[DFT-PBEsol] Na2SrSnSe4 [I-42m, #121] (remark: without LO-TO splitting): top optical phonon = 230 cm-1
[DFT-PBEsol] TiTa2Ge2 [P4/mbm, #127]: volume = 16.0 Å³/atom